When cyclo[C(CH3)(SiH2)CHCHCHCH]* → (MeCp)* + SiH2* on the Si-terminated HfSi(210) surface (axes b < c < a) is calculated with optB88-vdW//rev-vdW-DF2 (remark: the same calculation in rev-vdW-DF2 missed its lab check), the forward activation barrier from the adsorbed reactant is 0.25 eV.
We ran rev-vdW-DF2 on CH2CCHNH2* → CH2CCHNH* + H* on Al/Cu-terminated θ-CuAl2(101) (remark: this method missed its lab check) and found that its forward activation barrier from the adsorbed reactant is 0.82 eV and its transition-state energy referenced to the vapour-phase reactant is -1.38 eV.
When the reaction Rh(CH2CHCHCH2)(Cp)* → Rh(CH2CHCHCH)(Cp)* + H* on Rh(111) is calculated with RPBE//rev-vdW-DF2 (remark: an adsorbate's ring lies on the surface, and has nearly left its metal; DFT didn't follow the whole path), the forward activation barrier from the adsorbed reactant is 0.95 eV.
When the elementary step N2H4* → NH2NH* + H* on NH-covered Ir(211) with 9.1 preadsorbed NH per nm² (1.09 nm² surface supercell) is calculated with rev-vdW-DF2 (remark: this method missed its lab check on clean surfaces' barriers; the layer rearranges into a higher form than its reference, and a lower one may exist), the forward activation barrier from the adsorbed reactant is 1.34 eV, the Ea of the reverse step, with the products adsorbed apart as the reference is 0.94 eV and the transition-state energy relative to that on the clean surface, both referenced to the gas phase is 1.51 eV.
When the reaction (CH3)2NNH2* → N(CH3)2* + NH2* on Ru(0001) precovered with 1.3 dmbd per nm² (1.59 nm² cell, dmbd: 2,3-dimethylbutadiene) is calculated with RPBE//rev-vdW-DF2, the forward activation barrier from the adsorbed reactant is 0.41 eV.
We ran r2SCAN+rVV10//rev-vdW-DF2 on Al(CH3CH(CH2)CH3)Cl_ads → Al(CH3CH(CH2)CH3)_ads + Cl_ads on Ni2Al3(10-11) (Al termination) (remark: the same calculation in rev-vdW-DF2 missed its lab check) and found that its forward activation barrier from the adsorbed reactant is 0.07 eV.
When the reaction Hf(NH3)Cl* → Hf(NH2)Cl* + H* on Hf/N-terminated HfN(100) is calculated with rev-vdW-DF2 (remark: this method missed its lab check; the barrier may be too low, as DFT didn't follow the whole path), the forward activation barrier from the adsorbed reactant is 0.29 eV.
When MoOCl4* → MoCl4* + O* on the Si-terminated tetragonal MoSi2(112) surface with 3.2 N(CH3)2/nm² preadsorbed (1.24 nm² surface supercell) is calculated with r2SCAN+rVV10//rev-vdW-DF2 (remark: the same calculation in rev-vdW-DF2 missed its lab check on clean surfaces' barriers; only an estimate, as no saddle converged), the forward activation barrier from the adsorbed reactant is 0.31 eV and the transition-state energy referenced to the vapour-phase reactant is -2.87 eV.
We ran RPBE//rev-vdW-DF2 on the reaction CH3CHI* → CH2CHI* + H* on Pt(111) and found that its forward activation barrier from the adsorbed reactant is 1.07 eV.
We ran rev-vdW-DF2 on the elementary step SiH2Cl2* → SiHCl2* + H* on CoSi2(111) (Si termination) with CO pre-adsorbed at 3.6 per nm² (1.12 nm² surface supercell) (remark: this method missed its lab check on clean surfaces' barriers) and found that its forward activation barrier from the adsorbed reactant is 0.81 eV, its Ea of the reverse step, with the products adsorbed apart as the reference is 1.25 eV and its transition-state energy referenced to the vapour-phase reactant is 0.36 eV.
When surface reaction Al(C2H5)2(CH3O)* → Al(C2H5)(CH3O)* + C2H5* over Al-terminated D0_23-ZrAl3(110) is calculated with optB88-vdW//rev-vdW-DF2 (remark: the same calculation in rev-vdW-DF2 missed its lab check), the forward activation barrier from the adsorbed reactant is 0.07 eV and the transition-state energy referenced to the vapour-phase reactant is -2.02 eV.
When the splitting of Al(CH3)Cl2* into AlCl2* and CH3* on the NiAl(100) surface with aluminum as the outermost layer is calculated with rev-vdW-DF2 (remark: this method missed its lab check), the forward activation barrier from the adsorbed reactant is 0.62 eV and the transition-state energy referenced to the vapour-phase reactant is -1.96 eV.
We ran rev-vdW-DF2 on the reaction HCN* → CN* + H* on Al/Ir-terminated IrAl(110) precovered with 15.6 Al per nm² (1.02 nm² cell) (remark: this method missed its lab check on clean surfaces' barriers) and found that its forward activation barrier from the adsorbed reactant is 1.83 eV, its transition-state energy referenced to the vapour-phase reactant is 0.12 eV and its transition-state energy relative to that on the clean surface, both referenced to the gas phase is 0.47 eV.
When HCl* dissociation to Cl* + H* on F-precovered (10.1 nm⁻²) Si-terminated PtSi(011) (axes b < a < c) (1.58 nm² surface supercell) is calculated with RPBE//rev-vdW-DF2 (remark: the surface itself rearranges; the layer rearranges into a lower form than its reference; an adsorbed state may be short-lived; the layer has a lower arrangement that the search missed; the barrier may be far too high, as the path may not begin at the reactant's lowest pose; counts from the reactant's rearranged layer; the top may be too high, as its layer is in a higher form than the reactant's; may include a further rebuilding of the surface; the saddle is mainly another motion than the bond's breaking), the forward activation barrier from the adsorbed reactant is 0.99 eV.
When the surface reaction SiH4_ad → SiH3_ad + H_ad on Si-terminated NiSi2(111) in the presence of 13.0 coadsorbed Ni per nm² (1.15 nm² surface supercell) is calculated with optB88-vdW//rev-vdW-DF2 (remark: the same calculation in rev-vdW-DF2 missed its lab check on clean surfaces' barriers), the forward activation barrier from the adsorbed reactant is 0.09 eV, the Ea of the reverse step, with the products adsorbed apart as the reference is 0.38 eV and the transition-state energy referenced to the vapour-phase reactant is -1.24 eV.
We ran r2SCAN+rVV10//rev-vdW-DF2 on Al(acac)(CH3)2* = Al(CH3)2* + acac* over Mo(321) (acac: acetylacetonate) (remark: the same calculation in rev-vdW-DF2 missed its lab check) and found that its forward activation barrier from the adsorbed reactant is 0.06 eV and its transition-state energy referenced to the vapour-phase reactant is -4.06 eV.
We ran RPBE//rev-vdW-DF2 on dissociation of adsorbed AlH(N(CH3)2) into adsorbed AlH and adsorbed N(CH3)2 on Al/Ru-terminated RuAl(110) and found that its forward activation barrier from the adsorbed reactant is 1.66 eV.
When the SiI_ads → I_ads + Si_ads step on the Si-terminated Mo5Si3(110) surface is calculated with rev-vdW-DF2 (remark: this method missed its lab check; an earlier saddle may be higher), the forward activation barrier from the adsorbed reactant is 0.05 eV.
When the reaction Co(Me-amd)2* → Co(CH3NC(CH3)NCH2)(Me-amd)* + H* on Co/Si-terminated CoSi(100) precovered with 3.8 I per nm² (1.56 nm² cell, Me-amd: N,N'-dimethylacetamidinate) is calculated with RPBE//rev-vdW-DF2 (remark: the barrier may be far too high, as the path may not begin at the reactant's lowest pose; the search may have missed a lower arrangement of the layer), the forward activation barrier from the adsorbed reactant is 2.20 eV.
When the surface reaction TiF4_ad → TiF3_ad + F_ad on Al-terminated Al3Ti(110) in the presence of 17.1 coadsorbed H per nm² (1.4 nm² surface supercell) is calculated with RPBE//rev-vdW-DF2 (remark: the layer rearranges into a higher form than its reference, and a lower one may exist; the search may have missed a lower arrangement of the layer), the forward activation barrier from the adsorbed reactant is 1.03 eV and the transition-state energy referenced to the vapour-phase reactant is 0.64 eV.
When the reaction Ni(CH2CHCH2)(Cp)* → Ni(CH2CHCH)(Cp)* + H* on Ni/Si-terminated NiSi(111) precovered with 5.2 Cl per nm² (1.16 nm² surface supercell) is calculated with rev-vdW-DF2 (remark: this method missed its lab check on clean surfaces' barriers; the layer rearranges into a higher form than its reference, and a lower one may exist; the search may have missed a lower arrangement of the layer; the barrier may be too low, as DFT didn't follow the whole path), the forward activation barrier from the adsorbed reactant is 0.67 eV.
When RuCl2* → RuCl* + Cl* on Ru/Si-terminated CsCl-type RuSi(110) with 14.4 Si/nm² preadsorbed (0.97 nm² surface supercell) is calculated with optB88-vdW//rev-vdW-DF2 (remark: the same calculation in rev-vdW-DF2 missed its lab check on clean surfaces' barriers; the surface itself rearranges; an adsorbed state may be short-lived; the saddle has no imaginary mode on a rigid slab; a lower path, on which other bonds change too, may exist), the forward activation barrier from the adsorbed reactant is 0.45 eV.
When the reaction Si3H8* → SiH3SiHSiH3* + H* on Si-terminated NbSi2(10-12) precovered with 16.3 F per nm² (1.53 nm² cell) is calculated with rev-vdW-DF2 (remark: this method missed its lab check on clean surfaces' barriers; the surface itself rearranges; the layer rearranges into a lower form than its reference; it may split as it lands; the layer has a lower arrangement that the search missed; counts from the reactant's rearranged layer; may include a further rebuilding of the surface), the forward activation barrier from the adsorbed reactant is 1.03 eV.
When the reaction Co(Me-amd)2* → Co(Me-amd)* + Me-amd* on Co(0001) (Me-amd: N,N'-dimethylacetamidinate) is calculated with rev-vdW-DF2 (remark: this method missed its lab check), the forward activation barrier from the adsorbed reactant is 1.00 eV and the transition-state energy referenced to the vapour-phase reactant is -2.46 eV.
We ran r2SCAN+rVV10//rev-vdW-DF2 on Si3H8(ads) → SiH3SiH2(ads) + SiH3(ads) on Mo3Si(110) (Si termination, F precoverage 14.8 nm⁻²) (1.35 nm² surface supercell) (remark: the same calculation in rev-vdW-DF2 missed its lab check on clean surfaces' barriers; the surface itself rearranges; the layer rearranges into a lower form than its reference; it may split as it lands; the layer has a lower arrangement that the search missed; counts from the reactant's rearranged layer; the top may be too high, as its layer is in a higher form than the reactant's; may include a further rebuilding of the surface; the barrier may be too low, as DFT didn't follow the whole path; an earlier saddle may be higher) and found that its forward activation barrier from the adsorbed reactant is 2.99 eV.
We ran RPBE//rev-vdW-DF2 on the dissociation step *SiI3OCH(CH3)2 → *CH3CH(CH3)O + *SiI3 on the (0001) facet of Ti5Si3 terminated by both Si and Ti (remark: the program warned about an electronic state; an adsorbate has partly split; it probably has a faster way to split; further bonds break past the saddle) and found that its forward activation barrier from the adsorbed reactant is 0.51 eV.
When the reaction Sc(Me-amd)2* → Sc(CH3NC(CH3)NCH2)(Me-amd)* + H* on Sc/Si-terminated ScSi(010) (axes c < a < b) (Me-amd: N,N'-dimethylacetamidinate) is calculated with optB88-vdW//rev-vdW-DF2 (remark: the same calculation in rev-vdW-DF2 missed its lab check), the forward activation barrier from the adsorbed reactant is 1.00 eV.
When the reaction AlCpI2* → AlCpI* + I* on Al/Rh-terminated RhAl(110) is calculated with rev-vdW-DF2 (remark: this method missed its lab check; an adsorbate's ring lies on the surface, and has nearly left its metal), the forward activation barrier from the adsorbed reactant is 0.13 eV.
We ran RPBE//rev-vdW-DF2 on Ta(CH3OH)(CH3O)3(NH)* decomposition to Ta(CH3O)3(NH)* and CH3OH* over the N-terminated (10-11) facet of epsilon-TaN and found that its forward activation barrier from the adsorbed reactant is 0.33 eV.
When the reaction Ni(tmeda)(C2H5)Cl* → Ni(tmeda)(C2H4)Cl* + H* on Ni(111) (tmeda: tetramethylethylenediamine) is calculated with r2SCAN+rVV10//rev-vdW-DF2 (remark: the same calculation in rev-vdW-DF2 missed its lab check), the forward activation barrier from the adsorbed reactant is 0.62 eV.
We ran rev-vdW-DF2 on the reaction AlI3* → AlI2* + I* on Al/Sc-terminated Al3Sc(111) precovered with 8.6 Cl per nm² (1.16 nm² cell) (remark: this method missed its lab check on clean surfaces' barriers; the saddle has no imaginary mode on a rigid slab) and found that its forward activation barrier from the adsorbed reactant is 0.92 eV.
We ran rev-vdW-DF2 on the reaction Rh(CH2CHCH2)(CO)2* → Rh(CH2CCH2)(CO)2* + H* on Si-terminated MnP-type RhSi(011) (axes b < a < c) precovered with 7.6 CH3 per nm² (1.58 nm² surface supercell) (remark: this method missed its lab check on clean surfaces' barriers; the layer rearranges into a higher form than its reference, and a lower one may exist; the barrier may be far too high, as the path may not begin at the reactant's lowest pose; the search may have missed a lower arrangement of the layer; the barrier may be too low, as DFT didn't follow the whole path) and found that its forward activation barrier from the adsorbed reactant is 2.05 eV.